GFN1-xTB (tight binding) gives Ga3AlAs3Sb (R3m) (+2.4% biaxial strain in the (0001) plane) a volume per atom of 25.4 A^3/atom.